Simulation summary

1. P-6m2 TaN(10-10) on Pm-3m TmTl(110): r2SCAN+rVV10 work of separation 2.19 J/m², shortest distance across 2.20 Å, contact potential 1.50 eV
2. B3 Lu1 (Pbam): r²SCAN density 7.65 g/cm³, energy above competing phases 241 meV/atom, cohesive energy 6.15 eV/atom, states at Fermi level 0.31 per eV per atom
3. film of CoIn on a-HfSiO4: r2SCAN with HSE06 band edges (remark: a learned potential made the glass; doubtful) hole barrier 4.44 eV
4. In(101)–MoSe2 monolayer interface: r2SCAN+rVV10 with HSE06 band edges (remark: this method failed a lab check: a barrier's change between two contacts, against spectra) electron barrier 0.356 eV, hole barrier 1.45 eV
5. Si1−xGex (x = 0.15625)–Si heterointerface, (110) orientation, at the in-plane lattice constant of Si: HSE06 + spin-orbit coupling electron barrier from the first layer into the second -0.0412 eV, hole barrier from the first layer into the second 0.171 eV, calculated first layer's gap 0.993 eV, calculated second layer's gap 1.12 eV
6. I41/amd HfSiO4(101) on R-3m MgB9N(01-15): r2SCAN+rVV10 work of separation 2.56 J/m², shortest distance across 1.44 Å, interface dipole -1.09 eV
7. Fm-3m PaAs(100) covered by Fm-3m Th(100): r2SCAN+rVV10 work of separation 1.98 J/m², shortest distance across 2.88 Å, contact potential -0.00138 eV
8. interface between a-La0.8Sc0.2O1.5 and 4H-SiC: dielectric-dependent PBE0 (remark: a learned potential made the glass) calculated insulator gap 5.33 eV
9. Al1 C6 O2 Ta6 (P-4m2): r²SCAN net moment 0.00 μB/atom
10. film of Ta(110) on ZrO2-ended BaZrO3(001): r2SCAN+rVV10 with HSE06 band edges electron barrier 0.832 eV
11. Ir(111)–PtSe2 monolayer interface: r2SCAN+rVV10 with HSE06 band edges (remark: this method failed a lab check: a barrier's change between two contacts, against spectra) electron barrier 1.14 eV, hole barrier 0.597 eV
12. film of Al3Cd on a-Al2O3: r²SCAN (remark: a learned potential made the glass) work function of the parted electrode 4.12 eV, unrelaxed work of separation 1.34 J/m²